DFT results

| Compound | Space group | System | Functional | Remark | Calculated E_gap [eV] |
|---|---|---|---|---|---|
| monoclinic ordered Hg₀.₅Cd₀.₅S₀.₇₅Te₀.₂₅ | Cm | lattice fixed to that of Hg₂Zn₂S₃Te | LDA | doubtful: the cells may differ in a second way, such as a distortion that only some of them made, so their differences needn't come from the stated change | 0.00 |
| orthorhombic NiNb₂ | Cmmm | ordered Amm2 structure | LDA | - | 0.00 |
| trigonal InB₅P₃Sb₃ | P3m1 | - | HSE | - | 0.00 |
| rhombohedral ZnPb₃Se₂Te₂ | R-3m | - | GGA-PBEsol | - | 0.00 |
| orthorhombic ordered Mg₀.₅Hg₀.₅SiAs₂ | Aem2 | - | LDA | doubtful: the gap is so narrow that the bands may be crossed or inverted | 0.06 |
| tetragonal Ta₂LuYO₈ | I-4 | - | GGA-PBEsol | - | 4.27 |
| CeNiMg3Al | Cmcm | - | GGA-PBEsol | - | 0.00 |
| NaLiTa2O6 | R3 | R3 order with 50% unlike pairs | HSE | - | 3.47 |
| tetragonal BF₂ | P4₂/mnm | - | TM | - | 0.00 |
| trigonal Pb₄Ni₃Pt₂ | P3m1 | biaxially strained by -2.25% in the (0001) plane, cell otherwise fixed | HSE | - | 0.00 |
| tetragonal ordered PbGe₀.₅Si₀.₅P₂ | I-4 | - | optB88-vdW | - | 0.23 |
| rhombohedral Mg₂Pb₃Se₅ | R-3m | -1% equibiaxial strain in (11-20) | HSE | - | 0.69 |